Q: What does TM give for BaRuN3 [Cmcm]?
A: The density of states within about 0.2 eV of the Fermi level is 0.345 states/eV per atom.

Q: What does PBEsol give for HfZrSiGe [P2_1/m]?
A: The density of states within about 0.2 eV of the Fermi level is 0.293 states/eV per atom.

Q: What does r²SCAN+SOC give for Fe2InSi [P4/mmm] (in the unit cell of Fe2AlSi)?
A: The density of states within about 0.2 eV of the Fermi level is 0.691 states/eV per atom, the largest spin moment on one atom is 0.193 μB and the largest orbital moment on one atom, in size is 0.007 μB.

Q: What does EV93 give for MoSi4C5 [R3m]?
A: The density of states within about 0.2 eV of the Fermi level is 0.136 states/eV per atom.

Q: What does WC give for La2AgGa [Fm-3m]?
A: The density of states within about 0.2 eV of the Fermi level is 1.125 states/eV per atom and the mean Fermi velocity is 2.648 10⁵ m/s.

Task: estimate the TM result for Ti2Co3Al [P4/mmm] ((001)-plane biaxial strain: -2.25%, cell clamped out of plane).
Answer: density of states within about 0.2 eV of the Fermi level 0.490 states/eV per atom, spin polarisation near the Fermi level 67.04 % and largest spin moment on one atom 0.998 μB

Task: estimate the MS1 result for Ge3Si2C [P3m1].
Answer: density of states within about 0.2 eV of the Fermi level 0.076 states/eV per atom

Q: What does PBEsol give for RuPd5 [C2/m] (uniaxially strained by -0.8% along [100])?
A: The density of states within about 0.2 eV of the Fermi level is 1.595 states/eV per atom, the energy relative to the unstrained cell is 0.686 meV/atom and the uniaxial stress, positive in tension is -1.910 GPa.

Q: What does rVV10 give for TaPtSe2Te2 [P-3m1]?
A: The density of states within about 0.2 eV of the Fermi level is 0.463 states/eV per atom, the shear modulus (Hill average) is 23.57 GPa, the Young's modulus (Hill average) is 59.45 GPa, the elastic constant C11 is 116.8 GPa, the elastic constant C12 is 35.00 GPa and the elastic constant C13 is 23.62 GPa.

Q: What does LDA give for PdCo3SiGe3 [Cm]?
A: The density of states within about 0.2 eV of the Fermi level is 0.593 states/eV per atom.

Q: What does r²SCAN give for Nb5Cu3 [P4/mmm]?
A: The density of states within about 0.2 eV of the Fermi level is 0.808 states/eV per atom.

Task: estimate the r²SCAN result for Sc3Cu4 [I4/mmm] ((001) in-plane biaxial strain of +1.6%).
Answer: density of states within about 0.2 eV of the Fermi level 0.484 states/eV per atom, spin polarisation near the Fermi level 26.68 %, largest spin moment on one atom 0.323 μB, energy relative to the unstrained cell 2.958 meV/atom and mean in-plane stress, positive in tension 1.872 GPa

Task: estimate the PBEsol result for Sc4RhAu2Ga [R-3m] (at 6 GPa).
Answer: density of states within about 0.2 eV of the Fermi level 0.640 states/eV per atom

Q: What does rev-vdW-DF2 give for Nb2Se [P4/nmm] (-1% biaxial strain in the (001) plane)?
A: The density of states within about 0.2 eV of the Fermi level is 0.696 states/eV per atom.

Task: estimate the LAK result for Cr3In [Pm-3n].
Answer: density of states within about 0.2 eV of the Fermi level 0.912 states/eV per atom

Q: What does r²SCAN+D3(BJ) give for Bi3Se4 [R-3m] (under 1.5 GPa)?
A: The density of states within about 0.2 eV of the Fermi level is 0.386 states/eV per atom.